{"compound": "Li2TaAsO6", "space_group": "R-3", "method": "LDA", "orientationally averaged effective hole mass (harmonic average) [m_0]": 2.496}
{"compound": "GeSi3O8", "space_group": "C2", "system": "+2% biaxial strain in the (001) plane, other dimensions held", "method": "PBEsol", "orientationally averaged effective hole mass (harmonic average) [m_0]": 2.300}
{"compound": "K5Sr2Bi3", "space_group": "#139", "method": "r2SCAN+rVV10", "orientationally averaged effective hole mass (harmonic average) [m_0]": 0.424}
{"compound": "RbGaH4", "space_group": "#119", "method": "PBEsol", "orientationally averaged effective hole mass (harmonic average) [m_0]": 0.926}
{"compound": "MoSeTe", "space_group": "#6", "system": "-0.8% biaxial strain in the (001) plane", "method": "rev-vdW-DF2", "orientationally averaged effective hole mass (harmonic average) [m_0]": 2.424, "energy relative to the unstrained structure [meV atom⁻¹]": 1.755, "average in-plane stress (tensile positive) [GPa]": -1.449}
{"compound": "Ba3SrO4", "space_group": "#221", "system": "+4.5% uniaxial strain along [001]", "method": "GLLB-SC", "remark": "doubtful", "orientationally averaged effective hole mass (harmonic average) [m_0]": 1.179}
{"compound": "SnSiO4", "space_group": "#65", "method": "PBEsol", "orientationally averaged effective hole mass (harmonic average) [m_0]": 1.339}
{"compound": "Sn3ZnSeTe3", "space_group": "#160", "method": "PBE", "orientationally averaged effective hole mass (harmonic average) [m_0]": 0.311}
{"compound": "RbNaSe", "space_group": "#216", "method": "r2SCAN", "remark": "doubtful", "orientationally averaged effective hole mass (harmonic average) [m_0]": 2.550}
{"compound": "HfTi3O8", "space_group": "C222", "method": "PBEsol", "remark": "doubtful", "orientationally averaged effective hole mass (harmonic average) [m_0]": 2.441}
{"compound": "Zn2SiO4", "space_group": "I-42d", "method": "PBEsol", "orientationally averaged effective hole mass (harmonic average) [m_0]": 2.721}
{"compound": "Ga5AlAs6", "space_group": "Cm", "system": "-0.5% biaxial strain in the (001) plane", "method": "r2SCAN", "orientationally averaged effective hole mass (harmonic average) [m_0]": 0.174, "energy relative to the unstrained structure [meV atom⁻¹]": 0.575, "average in-plane stress (tensile positive) [GPa]": -0.739}